[r2SCAN+rVV10] EuGeBr₄ (space group C2, No. 5): opposite-spin valence band edge below the VBM = 2.62 eV, absolute difference between majority- and minority-spin CBM energies = 0.01 eV
[r²SCAN] AuCoTa (space group I4mm, No. 107): interband contribution to ε_2 at 0.5 eV = 23, interband contribution to ε_2 at 0.75 eV = 20, interband contribution to ε_2 at 1 eV = 21, interband contribution to ε_2 at 1.25 eV = 22, interband contribution to ε_2 at 1.5 eV = 24, interband contribution to ε_2 at 2 eV = 29
[r²SCAN] MoW₂TaB₄ (space group Pmm2, No. 25): density of states at the Fermi level = 0.33 per eV per atom
[r²SCAN] HoRbO₂ (space group R3̄m, No. 166): ab-plane effective electron mass = 0.55 mₑ, electron effective mass m_e* along the c direction = 0.64 mₑ